Ti(0001) with 7.6×10¹⁴ cm⁻² F adsorbed on the terrace, etch step *TiF2 + *F → TiF3(g) (the Ti is an adatom, and takes F from the terrace), 1.19 nm^2 surface supercell / rev-vdW-DF2//r2SCAN+rVV10 (remark: not checked against measurements; a higher saddle may lie on the way; its electronic state is in doubt; r2SCAN+rVV10's magnetism here may be an artefact; the open-shell product is less sure) / overall barrier (largest rise from any state to a later one, desorption included) 4.02 eV
(2×1)-reconstructed Si(100) surface with each dimer atom capped by a single H, etch step (*Si)2(*SiH)Si• + F2(g) → (*Si)2(*SiH)SiF + F(g) (the dangling bond taking F from F2), supercell cross-section 1.18 nm² / HSE06-D3(BJ)//r2SCAN+rVV10 with a ωB97M-V cluster correction (remark: r2SCAN+rVV10 missed its lab check on barriers; no saddle was found; other bonds change too; semilocal DFT tends to lower or remove radicals' barriers) / overall barrier (largest rise from any state to a later one, desorption included) 3.94 eV
α-cristobalite SiO₂(101) with a single-silanol surface concentration of 4.9 × 10¹⁴ cm⁻², reaction O-Al(iBu)2* → O-AlH(iBu)* + Me2C=CH2 (β-hydride elimination; following O-H* + Al(iBu)3 → O-Al(iBu)2* + isobutane; the grafted Al is bonded to one O and one OH of the surface), slab area 1.63 nm² per cell / HSE06-D3(BJ)//r2SCAN+rVV10 with a ωB97M-V cluster correction (remark: not checked against measurements; a higher saddle may lie on the way; the path ends above the lowest product, and the step's own rise may be far lower) / overall barrier (largest rise from any state to a later one, desorption included) 2.05 eV
amorphous AlF3, ligand transfer F* + Sn(acac)2 → acac* + SnF(acac), which hands acac to a top Al atom (originally bonded to 5 F), 1.39 nm² cell / ωB97M-V//r2SCAN+rVV10 (remark: r2SCAN+rVV10 missed its lab check on barriers; a higher saddle may lie on the way; a lower path may exist; a more strongly bound state lies off this path; one site of one small amorphous model; the barrier may be largely the molecule's release from another site; the saddle may be that of another motion) / overall barrier (largest rise from any state to a later one, desorption included) 2.27 eV
inward transport of atomic nitrogen at the NiAl (100) facet terminated by aluminum, most weakly bound N adatom at a coverage of 4.5 atoms/nm² (3 per cell), the rest remaining adsorbed, from its most stable surface site to its most stable subsurface site within 2.15 Å of the surface / BEEF-vdW on rescaled rev-vdW-DF2 geometries (remark: not checked against measurements) / overall barrier (without zero-point energy) 1.90 eV
inward diffusion of O at the stepped Rh(211) surface, the most weakly bound atom of an adsorbed layer of 9.9 O atoms/nm² (7 per cell), with the others left on the surface, from its most stable site on the surface to that up to 2.15 Å deep / rev-vdW-DF2 (remark: not checked against measurements; the saddle leads to a state with another adatom moved) / overall barrier (without zero-point energy) 1.35 eV
H-terminated Ge(111) (one H per surface Ge atom), etch step (*Ge)GeF3 + HF(g) + H2O(g) → *GeH + GeF4(g) + H2O(g) (HF breaking the last Ge-Ge back bond, with H2O as the proton's relay; once the site has reacted with 2 HF), supercell cross-section 1.25 nm² / r2SCAN+rVV10 (remark: this method missed its lab check on barriers; a barrierless path may exist; a better way to the gas may need less; a lower path may exist; other bonds change too; the product probably lies well above its usual form) / overall barrier (largest rise from any state to a later one, desorption included) 2.40 eV
bare monoclinic ZrO2(001), etch step *Zr + *OH + HCl(g) → *Zr-Cl + H2O(g) (HCl turning OH into H2O; once the site has reacted with 1 HCl), 1.07 nm² cell / r2SCAN+rVV10 (remark: not checked against measurements; a higher saddle may lie on the way; a lower path may exist; includes a rearrangement after desorption; the reference surface relaxed to a lower form; the surface is metastable, as it has a lower form) / overall barrier (largest rise from any state to a later one, desorption included) 0.51 eV
outward diffusion of P at the Al/Sc-terminated Al3Sc(111) surface, 1.1 P atoms/nm², from its most stable site up to 2.15 Å deep to that on the surface / rev-vdW-DF2 (remark: not checked against measurements; a host atom moved far off its site; metastable, as a structure with a displaced host atom lies over 1 eV lower; the saddle leads to a state with a displaced host atom) / overall barrier (without zero-point energy) 0.08 eV / zero-point correction to the barrier -0.02 eV
inward transport of atomic oxygen at the PtSi (011) facet terminated by silicon, in the b < a < c setting, O surface density 1.3 atoms/nm², from the most stable site in the top 2.37 Å to the most stable site 2.37 to 4.73 Å below the surface / BEEF-vdW on rescaled rev-vdW-DF2 geometries (remark: not checked against measurements; metastable, as a structure with a displaced host atom lies lower) / overall barrier (without zero-point energy) 1.34 eV
β-Si₃N₄(0001), surface coverage 6.0 NH₂ nm⁻² and 6.0 NH nm⁻², reaction N-H* + ZrCl4 → N-ZrCl3* + HCl (first ligand exchange), periodic surface cell, 1.50 nm² / rev-vdW-DF2//r2SCAN+rVV10 (remark: r2SCAN+rVV10 missed its lab check on barriers; a higher saddle may lie on the way; other bonds change too; the path ends above the lowest product, and the step's own rise may be far lower) / overall barrier (largest rise from any state to a later one, desorption included) 1.29 eV